DFT results

formula  space group  method  elastic constant C44 [GPa]
B2NP  P-6m2  MACE-MPA-0+D3(BJ) (machine-learned potential)  11.52